According to PBEsol+D3, the wurtzite BrLi(10-10) surface (thickness t = 3.6 Å) has a surface energy per unit area of 0.26 J/m^2.